## one Y atom on free-standing monolayer h-BN with a four-atom hole (one N and its three neighbours), where it lands, in a periodic sheet of 68 atoms
HSE06+rVV10 on r²SCAN+rVV10 geometries results
E_HOMO vs. vacuum level on the side with the atom: -6.38 eV
lowest unoccupied eigenvalue aligned to the electrostatic vacuum potential on the atom's side: -5.47 eV

## tetragonal P42/nmc Hf0.25Zr0.75O2 with Ba substituting 6.25% of the cation sites and charge-compensating vacancies on 3.12% of the O sites, stress-free, Zr23Hf7Ba2O62 SQS supercell, one configuration
r²SCAN+rVV10 results
remark: not checked against measurements; the tetragonal cell is distorted, and is tetragonal only on average
bulk modulus (Voigt–Reuss–Hill average): 190 GPa
arithmetic mean of the Voigt and Reuss shear moduli: 56 GPa

## cubic Cu in Fm-3m, W impurity on the (111) surface, unreconstructed Cu(557), A steps ({100} microfacets), 12.4 Å wide terraces, 1 W atom per 7.6 Å of step edge, with respect to W replacing a first-layer Cu atom in the middle of the terrace
GGA-PBEsol results
remark: not checked against measurements
site energy for substitution of a step-edge Cu atom: 0.76 eV
site energy E_site of an impurity substituting for an outermost-layer Cu atom at the bottom of the step: -0.27 eV
site energy as a step-attached adatom (extra Cu atom referenced to the bulk): 1.59 eV
relative energy of the adatom-on-terrace configuration (additional Cu atom taken at the bulk energy per atom): 2.91 eV

## CH3CH2CH2CH2 adsorbed on Ru(10-15)
rev-vdW-DF2 results
shortest adsorbate-to-substrate C–Ru bond distance: 2.17 Å
shortest adsorbate-to-substrate H–Ru bond distance: 1.85 Å
max. C-C bond length (adsorbate): 1.53 Å
C-H bond length of the adsorbed species: 1.21 Å

## gas-phase electron-impact dissociative ionization C2H3Cl + e⁻ → H⁺ + CHClCH + 2e⁻, parent molecule: chloroethylene
B2GP-PLYP-D3(BJ)//ωB97X-D3(BJ) results
remark: this method's mean absolute error is over its lab check's limit
thermochemical threshold Eth(0 K): 18.30 eV

## surface reaction cyclo[CH2CHCHCHCHCH](ads) → C6H6(ads) + H(ads) on Ir(111)
harmonic transition-state theory on r²SCAN+rVV10//rev-vdW-DF2 results
remark: the same calculation in rev-vdW-DF2 missed its lab check on barriers
log10 kf(200 °C) in s⁻¹: 9.6
log10 kf(300 °C) in s⁻¹: 10.2
log10 kf(400 °C) in s⁻¹: 10.6
log10 of the reverse rate constant in s⁻¹ at 300 °C, per site at unit coverages: 4.6

## clean TiN(100), reaction MoO2Cl2 → MoO2Cl* + Cl* at a full inhibitor layer of butyltrihydroxysilane (bound by Si(nBu)(OH)3 → SiC4H11O3* + ½ H2; 5.6 per nm²), 10 Pa gas pressure, 1.78 nm² cell
transition-state theory on r²SCAN+rVV10 results
remark: not checked against measurements; from a constrained structure, not a true saddle; its electronic state is in doubt; with estimated vibrations
log10 of the prefactor of the reaction from the adsorbed state in s⁻¹ at 400 °C: 10.5
log10 of the rate constant from the adsorbed state in s⁻¹ at 400 °C: -30.3

## the reaction CH3C(O)CC(CH3)O* + O* → CH3C(O)CC(CH2)O* + OH* on Mo(110)
r²SCAN+rVV10//rev-vdW-DF2 results
remark: the same calculation in rev-vdW-DF2 missed its lab check
activation barrier from reactants adsorbed at infinite separation: 1.26 eV

## CaF2 in Fm-3m, cleavage on the (311) plane, fluorite-type structure, a corrugated cut whose sides interlock by 0.82 Å, with F outermost on both sides
PBEsol on rescaled r²SCAN geometries results
remark: not checked against measurements; this cut was chosen for its relaxed work, and a flat one may break fewer bonds
unrelaxed work of separation (both surfaces combined): 1.912 J/m²
maximum traction under rigid separation (estimated at the r2SCAN peak-traction opening): 13.6 GPa

## gas-phase reaction SbH2(OEt) → SbH2(OH) + C2H4
transition-state theory on PBE0-D3(BJ) results
remark: not checked against measurements
log10 of the first-order rate coefficient at the high-pressure limit, in s⁻¹, at 200 °C: -13.8
log10 of the first-order rate coefficient at the high-pressure limit, in s⁻¹, at 300 °C: -8.9
log10 of the first-order rate coefficient at the high-pressure limit, in s⁻¹, at 400 °C: -5.5

## Cl/Si(001)-(2×1), Cl-covered everywhere but the reaction site, reaction Cl* + H* → HCl(g) (recombinative desorption) at the two atoms of one dimer (Ge-Cl and Ge-H), periodic surface cell, 2.36 nm²
RPBE//r²SCAN+rVV10 results
remark: not checked against measurements
E_rxn to fully separated products: 1.35 eV
surface reaction energy excluding product desorption: 1.32 eV
desorption energy of the volatile product: 0.03 eV

## SiO2-on-silicon system with (110) substrate orientation, mean line of the regular Si atoms inside the amorphous SiO2 in a stack
r²SCAN ΔSCF on HSE06 geometries results
remark: one small model of the interface; includes this model's interface dipole
Si 2p core-level binding energy referenced to the VBM of silicon and calibrated against one experimental peak: 103.30 eV

## Nd-doped wurtzite GaN with Nd on 25% of cation sites, stress-free, Ga36Nd12N48 SQS supercell, one configuration
HSE06 hybrid DFT results
remark: the same calculation in r2SCAN+rVV10 missed its lab check
ordinary component of the high-frequency dielectric tensor, E ⊥ c: 5.87
high-frequency dielectric constant parallel to the c axis: 5.89

## reaction CuH* + H* → Cu* + H2* on Al-terminated θ-CuAl2(001)
optB88-vdW//rev-vdW-DF2 results
remark: this method puts whole depositions too far uphill; the surface itself rearranges
reaction energy for separately adsorbed reactants and products: 0.39 eV

## Σ9 (111)/(-1-15)[1-10] asymmetric tilt grain boundary in rock-salt TiC
r2SCAN meta-GGA results
remark: not checked against measurements
reversible work of separation into plain, relaxed crystal faces: 6.77 J/m²
bulk W_sep on the GB planes: 8.97 J/m²

## zircon-type HfSiO4, interstitial W (W_i)
DD-RSH-CAM results
remark: a lower state may be missing; this method missed its lab check
most positive stable charge state: 6 e
lowest stable charge state q: -4 e

## rock-salt MgO, magnesium–oxygen divacancy (V_Mg–V_O), charge +1, spin 1/2, about C4v symmetry, nucleus: O with 5 Mg at 2.14 to 2.24 Å, with the most spin
HSE06 hybrid DFT results
¹⁷O HFC principal value Aii (lowest in magnitude): 72.1 MHz
oxygen-17 hyperfine interaction tensor eigenvalue with the middle absolute value: 72.1 MHz
¹⁷O principal hyperfine coupling constant (largest in magnitude): -282 MHz
core contribution to the ¹⁷O Fermi contact term: 99.0 MHz

## hexafluoroacetylacetone (enol) adsorbed on bare Ni(111), undissociated, 1.20 molecules/nm²
rev-vdW-DF2 results
shortest C(adsorbate)-Ni(surface) bond length: 1.96 Å

## cubic CoSi2 in Fm-3m, free-standing (110) nanofilm (thickness 0.75 nm), 4 layers of atoms, upper face decorated with ordered oxygen adatoms at an areal density of 5 nm⁻²
r2SCAN meta-GGA results
remark: this method missed its lab check on elements' work functions
WF (avg. of top and bottom faces): 5.24 eV

## gaseous ZrCl2(NH2), name: amidodichlorozirconium
ωB97X-D3(BJ) results
distance between the central Zr atom and a coordinating Cl atom: 2.353 Å
Zr–N interatomic distance: 2.008 Å
angle Cl-Zr-Cl: 127 deg
Cl–Zr–N angle: 116 deg

## Sc-substituted wurtzite AlN (50% of all cation sites) with neighboring c-plane cation layers filled one by one, free of stress, Al24Sc24N48 per cell, coherent 180° polarization switching through the hexagonal layered form
GGA-PBEsol results
remark: not checked against measurements
transition-state energy for polarization switching, relative to the initial polar state: 20.2 meV per formula unit
energy offset of the reversed-polarization state from the starting state, without dopant migration: 0.0 meV per formula unit

## HI(ads) + O(ads) → OH(ads) + I(ads) on Ni/Si-terminated NiSi(111)
RPBE//rev-vdW-DF2 results
remark: not checked against measurements
reaction energy for separately adsorbed reactants and products: -1.53 eV

## rutile TiO2 with 1 Mg for Ti and 2 F for O in 8 formula units, lowest arrangement found, stress-free, space group C2/m
DD-PBE0 on r²SCAN+rVV10 geometries results
remark: not checked against measurements
theoretical band gap: 3.6 eV

## silicon (100)-(2×1) with a single chlorine on each dimer atom, etch step (*Ge)2SiCl2 → the surface without it + SiCl2(g) (SiCl2 leaving; once the site has reacted with 1 Cl2; Ge in place of three of the site's Si neighbours), 1.18 nm^2 surface supercell
HSE06-D3(BJ)//r²SCAN+rVV10 results
remark: r2SCAN+rVV10 missed its lab check on desorption; includes the strain of a crowded layer
energy of reaction with the products at infinite separation: 1.54 eV
energy to desorb the gaseous product: 0.38 eV